Calculated properties

r2SCAN run on monoclinic AsAuO2 [P21/m] (remark: doubtful: this method may have relaxed the cell to another structure than the given one; without LO-TO splitting) finished: maximum zone-center phonon frequency (no LO-TO splitting) = 741 cm⁻¹